First-principles data

crystal & system & functional & remark & solute segregation energy with respect to the most stable solute site in bulk Ru (negative for attraction) [eV] \\
\hline
O interstitial at the asymmetric 86° (8 -9 1 5)/(4 -3 -1 -15) grain boundary in hcp Ru & stability rank 74 (of 143 sites, from the most stable down) by ML interatomic potential, 0.97 solute atoms per nm² of area & DFT-PBEsol & not checked against measurements & -1.05 \\